First-principles data

Compound  Case  Functional  Remark  Transition-state destabilization relative to the clean surface, both energies referenced to the gas (positive = less stable) [eV]
H2O(ads) → OH(ads) + H(ads) on acetylacetonate-covered Mo(110) (2.3 ligands/nm²)  1.75 nm² cell, acac: acetylacetonate  RPBE//rev-vdW-DF2  the layer has a lower arrangement that the search missed; the barrier may be too high, as the path starts above the reactants' lowest state; the clean surface's cell may differ in width  0.38
the reaction Rh(cod)(Cp)* → Rh(Cp)* + cod* on Rh(211) precovered with 1.1 (Cp) per nm²  1.78 nm² cell, cod: 1,5-cyclooctadiene  optB88-vdW//rev-vdW-DF2  the same calculation in rev-vdW-DF2 missed its lab check on clean surfaces' barriers; DFT didn't follow the whole path; the clean surface's value is doubtful  0.60